Calculated properties

hexagonal AlC2CdZr4 [P-6m2] (+0.75% biaxial strain in the (0001) plane) was studied in GGA-PBE, where its unit-cell parameter a equals 3.346 Å, its unit-cell parameter c equals 14.90 Å, its crystallographic density D_x equals 6.073 g/cc, its mean nearest-neighbour (NN) spacing equals 2.509 Å, its smallest first-neighbour distance of cadmium equals 3.222 Å and its first-shell Cd bond distance (max.) equals 3.346 Å. AlC3Ta4 MAX phase (+2.4% biaxial strain in the (0001) plane) was studied in r²SCAN, where its unit-cell parameter a equals 3.200 Å, its unit-cell parameter c equals 23.73 Å, its crystallographic density D_x equals 12.42 g/cc, its mean nearest-neighbour (NN) spacing equals 2.294 Å, its smallest first-neighbour distance of tantalum equals 2.189 Å and its first-shell Ta bond distance (max.) equals 2.270 Å. Experiment gives unstrained AlC3Ta4 (α, 413 MAX phase, P63/mmc) a = 3.11, c = 24.1 Å. Experiment gives unstrained AlC3Ta4 (α, P63/mmc) a density of 12.92 g/cm³ (theoretical density from lattice parameters). monoclinic AlIn2O6Sc [Cm] (-2% uniaxial strain along [100]) was studied in GGA-PBE, where its unit-cell parameter a equals 11.49 Å, its lattice parameter b equals 3.187 Å, its unit-cell parameter c equals 6.859 Å, its crystallographic density D_x equals 5.425 g/cc, its mean nearest-neighbour (NN) spacing equals 1.993 Å and its smallest first-neighbour distance of aluminum equals 1.819 Å. tetragonal Br6Cu2KLi [I-4m2] (at 1.5 GPa) was studied in r²SCAN, where its unit-cell parameter a equals 7.074 Å, its unit-cell parameter c equals 10.20 Å, its crystallographic density D_x equals 4.248 g/cc, its mean nearest-neighbour (NN) spacing equals 2.639 Å and its avg. NN distance at the K site (12 neighbors) equals 3.561 Å. tetragonal Ga2GdPd9 [I4_1/amd] was studied in PBE+U, where its unit-cell parameter a equals 10.90 Å and its unit-cell parameter c equals 6.774 Å. trigonal C6Mo3NbW2 [P3m1] (+1.5% uniaxial strain along [11-20]) was studied in r²SCAN, where its unit-cell parameter a equals 2.933 Å, its unit-cell parameter c equals 17.01 Å, its crystallographic density D_x equals 10.64 g/cc, its mean nearest-neighbour (NN) spacing equals 2.192 Å, its smallest first-neighbour distance of molybdenum equals 2.164 Å and its first-shell Mo bond distance (max.) equals 2.230 Å. Within GGA-PBEsol, monoclinic Al2As5BIn2 [Cm] (-3% biaxial strain in the (001) plane) is found to have a unit-cell parameter a of 20.23 Å, a lattice parameter b of 3.846 Å, a unit-cell parameter c of 5.838 Å, a crystallographic density D_x of 5.077 g/cc, a mean nearest-neighbour (NN) spacing of 2.321 Å and a smallest first-neighbour distance of arsenic of 2.067 Å. A 2D sheet of MoTe4Ti was studied in GGA-PBEsol, where its unit-cell parameter a equals 3.348 Å, its lattice parameter b equals 6.290 Å, its mean nearest-neighbour (NN) spacing equals 2.725 Å and its separation of the outermost nuclei along the surface normal equals 3.736 Å.